Simulation summary

orthorhombic TaSr2NO3 in Immm, No. 71 | r²SCAN | volume: 15 Å³ per atom
orthorhombic PdHf2O in Cmcm, No. 63 | BEEF-vdW | volume: 15 Å³ per atom
monoclinic Nb3Ta2Te4 in Cm, No. 8 | GGA-PBEsol | volume: 21 Å³ per atom
trigonal PtSn2S3Se3 in P3m1, No. 156 | MACE-MPA-0+D3(BJ) (machine-learned potential) | volume: 23 Å³ per atom
Ni2MnFe in P4/mmm | MEAM (force field) | volume: 12 Å³ per atom
In3AlP4 in R-3m | GGA-PBEsol | volume: 19 Å³ per atom
hexagonal Ba3As2Sb in P-62m, No. 189, (10-10) biaxial strain, ε = -1.2% | GGA-PBEsol | volume: 37 Å³ per atom
orthorhombic CoTiSi in Pnma, No. 62, (001) biaxial strain, ε = -0.8% | r²SCAN | volume: 13 Å³ per atom